Relaxed structures from a DFT study of the gas-phase protolysis Ta(CH3O)5 + N2H4 → Ta(NH2NH)(CH3O)4 + CH3OH

They can include metastable forms and fragments. Learned potentials proposed many of the starting structures.

A free molecule (4 C, 15 H, 2 N, 4 O and 1 Ta atoms, singlet), relaxed in ωB97X-D3(BJ):
26
pbc="F F F"
Ta 0.029 -0.435 -0.135
C 3 0.301 -0.231
H 3.314 0.536 0.802
H 3.869 -0.117 -0.768
H 2.695 1.24 -0.724
O 1.95 -0.634 -0.23
C -1.908 0.413 -2.359
H -2 0.07 -3.404
H -2.924 0.57 -1.957
H -1.372 1.378 -2.346
O -1.223 -0.553 -1.601
C 0.081 2.693 0.092
H -0.375 2.574 1.091
H 1.056 3.2 0.208
H -0.57 3.343 -0.52
O 0.246 1.448 -0.522
C -1.171 -0.423 2.676
H -0.405 -1.071 3.137
H -2.048 -1.045 2.428
H -1.482 0.326 3.424
O -0.671 0.235 1.541
N -0.334 -2.26 0.622
H -0.586 -2.994 1.263
N 0.193 -2.642 -0.623
H -0.466 -3.067 -1.265
H 1.104 -3.086 -0.597

The reactants' complex (5 C, 19 H, 2 N, 5 O and 1 Ta atoms, singlet), relaxed in ωB97X-D3(BJ):
32
pbc="F F F"
Ta 0.13 0.527 -0.02
C -2.626 1.43 1.34
H -2.921 0.409 1.643
H -3.407 1.836 0.673
H -2.582 2.067 2.242
O -1.39 1.424 0.694
C 2.653 0.969 1.773
H 2.645 0.718 2.851
H 3.116 0.134 1.216
H 3.283 1.867 1.644
O 1.357 1.216 1.312
C 1.612 -1.994 -1.126
H 0.665 -2.239 -1.638
H 2.421 -1.949 -1.877
H 1.856 -2.814 -0.424
O 1.513 -0.774 -0.449
C 1.376 1.79 -2.529
H 1.889 2.766 -2.483
H 2.134 0.989 -2.461
H 0.865 1.711 -3.504
O 0.441 1.69 -1.487
C -2.261 -0.413 -1.59
H -2.487 -1.136 -2.394
H -3.109 -0.415 -0.881
H -2.203 0.594 -2.042
O -1.059 -0.771 -0.951
N -0.259 -0.993 1.775
H 0.645 -1.447 1.873
H -0.427 -0.44 2.609
N -1.332 -1.918 1.602
H -1.443 -2.018 0.595
H -1.097 -2.814 2.015
